Computed values

Within hybrid DFT (HSE06), Al4N3P (P-43m, No. 215) (pressure: 12 GPa) is found to have a calculated VBM–CBM gap of 0.47 eV.
ordered Hf0.5Ti0.5Mo (Fm-3m, No. 225) was studied in PBEsol+DMFT, where its calculated VBM–CBM gap equals 0.00 eV.